Simulation summary

SiHMe3 adsorbed on Ge(100)-(2×1), with one H on each dimer atom, molecular adsorption, coverage 0.78 nm⁻² by ωB97M-V//r2SCAN+rVV10 (remark: not checked against measurements) → adsorption energy E_ads (negative = exothermic) -0.40 eV
otherwise H-covered 4H-SiC(000-1) with bilayer steps, reaction CH3* + H* → CH2* + H2(g) (elimination from an adsorbed fragment; the group's H leaves with the other site's H, and its C atom bonds to that site) at an atom of a step's edge and a top atom bonded to it (Si-CH3 and C-H), 2.62 nm² cell by transition-state theory on rev-vdW-DF2//r2SCAN+rVV10 (remark: not checked against measurements) → decadic logarithm of the kinetic constant for passing over the barrier, k in s⁻¹, at 1100 °C -0.6, decadic logarithm of the kinetic constant for passing over the barrier, k in s⁻¹, at 1350 °C 1.8, decadic logarithm of the kinetic constant for passing over the barrier, k in s⁻¹, at 1600 °C 3.6